{"formula": "(1 1 -1) baddeleyite-type NbON surface", "sg": "P21/c, No. 14", "xc": "r2SCAN+rVV10", "ionization potential (semilocal DFT) [eV]": 6.74, "electron affinity χ from a semilocal functional [eV]": 4.76}